DFT results

| formula | symmetry | system | functional | magnetic moment of Fe (on the site nearest the fault plane) [μB] | magnetic moment of Fe (far from the fault) [μB] |
|---|---|---|---|---|---|
| Mo | Im-3m | Fe on Mo's site at the top of the slip by 1/2[1-11] on (110) | r2SCAN meta-GGA | 2.82 | 2.89 |